crystal, functional, interatomic distance of the former C–I bond in the product [Å], Mayer's bond order for the ruptured carbon-iodine bond in the reaction product, new Ir–C bond length in the product [Å], Mayer bond index for the Ir-C bond formed in the product, new Ir–I bond length in the product [Å], Mayer bond index for the Ir-I bond formed in the product
gas-phase CH₃CH₂I activation by Ir(CH₂CHCH₂)(CO)₃ through oxidative addition to yield Ir(CH₂CHCH₂)(C₂H₅)I(CO)₃, ωB97X-D3(BJ), 3.44, 0.03, 2.15, 0.79, 2.71, 0.67